DFT results

| crystal | symmetry | case | theory | result |
|---|---|---|---|---|
| SrMnSb2(102) | P4/nmm | - | DFT (r2SCAN) | ionization energy 3.74 eV |
| NaInSn2 | P212121 | (102) surface | DFT (r2SCAN) | surface energy 0.54 J/m2 |